Compound, System, Method, Remark, Momentum-transfer cross section at 100 eV [Å²], Momentum-transfer cross section at 300 eV [Å²], Momentum-transfer cross section at 1000 eV [Å²]
isolated neutral Be–I atom pair, "lowest electronic state found, classical scattering by the repulsive part of the potential, by centre-of-mass energy", scalar-relativistic r2SCAN, not checked against measurements, 2.71, 1.43, 0.626